First-principles data

Crystal, Symmetry, Case, Theory, Remark, Result
"hydroxylated α-Al2O3(0001), with 15.3 bridging OH per nm²", -, "band of the bend of OH bonded to two Al (the highest in wavenumber of 3 such; 5 modes per cell) at the reacting site before the step O-H* + MoCl5 → O-MoCl4* + HCl, 1.4 nm² cell", GGA-PBEsol, such values missed their lab check in r2SCAN+rVV10, intensity-weighted mean harmonic frequency 905 cm⁻¹
alpha-quartz silicon dioxide, P3_221, "Si_i center, charge +2, C1 symmetry, local vibrational mode: the highest of 3 found about its light atoms, mostly of atoms other than the defect's Si, in a phonon gap", r²SCAN, "its lab check passed, but had no case like this; further local modes may be missing", ω_harm 1028 cm⁻¹; harmonic vibrational frequency with silicon-30 substituted for the defect's silicon-28 atom 1026 cm⁻¹
zinc-blende AlAs, F-43m, "interstitial H, charge +1, Cs but nearly C3v symmetry, local vibrational mode: the 5th highest of 6, a bend or wag of H across its bonds to As and Al, in a phonon gap", r²SCAN, "its lab check passed, but had no case like this", ω_harm 263 cm⁻¹
4H-carborundum, P6_3mc, "C_i-Al_Si associate, 4H polytype, charge -1, Cs symmetry, local vibrational mode: the highest of 2, mainly a stretch of C-C", PBEsol at r2SCAN's lattice, -, ω_harm 1527 cm⁻¹
otherwise hydrogen-terminated Si(110) surface, -, "band of the rock of SbH2 bonded to Si (one mode per cell) at the reacting site after the step SbH3(g) → SbH2* + H* (at two bonded surface atoms (bare Si and bare Si)), in-plane cell area of 1.3 nm²", GGA-PBEsol, the product may have lower forms, harmonic vibrational wavenumber ν̃ 509 cm⁻¹
hydroxylated monoclinic HfO2(-111) with terminal and bridging OH densities of 2.3 and 2.3 nm⁻² respectively, -, "band of the bend of OH bonded to Hf and Zn (the higher in wavenumber of 2 such; one mode per cell) at the reacting site after the step O-H* + ZnEt2 → O-ZnEt* + C2H6, in-plane cell area of 1.3 nm²", r2SCAN+rVV10, such values missed their lab check in r2SCAN+rVV10; the product may have lower forms, harmonic vibrational wavenumber ν̃ 862 cm⁻¹; harmonic frequency with H replaced by D 626 cm⁻¹
cubic diamond (carbon), -, "H_i-C_i associate, charge -1, Cs symmetry, local vibrational mode: the 2nd highest of 7 found about its light atoms", PBEsol at r2SCAN's lattice, -, ω_harm 1845 cm⁻¹
β-trisilicon tetranitride, P6_3/m, "P_Si-C_Si associate, charge +1, Cs symmetry, local vibrational mode: the 3rd highest of 5", r²SCAN, -, ω_harm 1200 cm⁻¹; harmonic vibrational wavenumber after ¹²C → ¹³C isotopic substitution of the defect's C 1173 cm⁻¹
cubic indium sesquioxide, -, "V_In-N_O associate, charge +4, C1 symmetry, local vibrational mode: the 2nd highest of 6 found about its light atoms", HSE06 at r2SCAN's lattice, "its lab check passed, but had no case like this; further local modes may be missing", ω_harm 1395 cm⁻¹
"hydroxylated β-Ga2O3(010), with 5.8 terminal OH and 5.8 bridging OH per nm²", -, "band of the Ga-O stretch of OH bonded to Ga (mixed with the antisymmetric Ga-O stretch of OH bonded to two Ga; the 2nd highest in wavenumber of 3 such; 2 modes per cell), 1.4 nm² cell", r2SCAN+rVV10, "such values missed their lab check in r2SCAN+rVV10; noisy force constants; less sure, as it couples to atoms that were held", intensity-weighted mean harmonic frequency 548 cm⁻¹; harmonic frequency with H replaced by D 526 cm⁻¹
cubic gallium(III) arsenide, -, "H_i-B_Ga associate, charge 0, C3v symmetry, local vibrational mode: the highest of 4, mainly a stretch of B-H", r²SCAN, -, "ω_harm 2033 cm⁻¹; harmonic mode frequency ω (64-site supercell, Brillouin zone sampled at one point) 2002 cm⁻¹; harmonic LVM frequency ω after D-for-H substitution at the defect 1493 cm⁻¹; harmonic vibrational frequency with the defect's ¹¹B replaced by ¹⁰B 2041 cm⁻¹"
wurtzite GaN, P63mc, "S on N's site next to interstitial H, charge 0, Cs symmetry, local vibrational mode: the 2nd highest of 3", HSE06 at r2SCAN's lattice, -, ω_harm 1373 cm⁻¹